Computed values

[SCAN] AlWTaTi in No. 216: ⟨vF⟩ = 1.749 10⁵ m/s
[r2SCAN] AgLa2Y in I-4m2, on the lattice of MgLa2Y: ⟨vF⟩ = 2.367 10⁵ m/s, unscreened plasma energy averaged over polarisation directions = 3.086 eV, ab-plane unscreened plasma frequency = 2.970 eV, Drude ħω_p (c-axis component) = 3.308 eV, directionally averaged resistivity–mean free path product = 14.14 10⁻¹⁶ Ω m², (ρλ)_ab = 15.02 10⁻¹⁶ Ω m²
[SOGGA11] Au₃Ba in No. 166 (remark: doubtful): ⟨vF⟩ = 7.000 10⁵ m/s
[SG4] CuMoV₂ in No. 225 (remark: doubtful): ⟨vF⟩ = 2.294 10⁵ m/s
[revTPSS] L12 Au₃Ni (remark: doubtful): ⟨vF⟩ = 4.692 10⁵ m/s
[LDA] SnSe in No. 42 (remark: doubtful): ⟨vF⟩ = 5.304 10⁵ m/s
[MS2] trigonal BaSi₂, at 2 GPa (remark: doubtful): ⟨vF⟩ = 5.750 10⁵ m/s
[PBEsol] TaGe in No. 63, on the lattice of HfGe (remark: doubtful): ⟨vF⟩ = 4.740 10⁵ m/s